DFT results

Formula; Space group; Functional; B_R (300 K, PBEsol) [GPa]
HoZn3; Pnma; PBEsol, Reuss's bound at 300 K; 80.4
PaRhPb; #216; PBEsol, Reuss's bound at 300 K; 123.5
CaTi3N4; #166; PBEsol, Reuss's bound at 300 K; 229
ZrTa; P4/nmm; PBEsol, Reuss's bound at 300 K; 126
PmRu2P2; I4/mmm; PBEsol, Reuss's bound at 300 K; 144
Nb2SnSb3; #42; PBEsol, Reuss's bound at 300 K; 114.5
Dy2AlSi2; #71; PBEsol, Reuss's bound at 300 K; 92
PuCo6Ni6B6; #166; PBEsol, Reuss's bound at 300 K; 227.1
LaPdSb; P63mc; PBEsol, Reuss's bound at 300 K; 75.7
TmRh2P2; #164; PBEsol, Reuss's bound at 300 K; 152
CaScReH6; F-43m; PBEsol, Reuss's bound at 300 K; 75
CsCl-type HoZn; -; PBEsol, Reuss's bound at 300 K; 66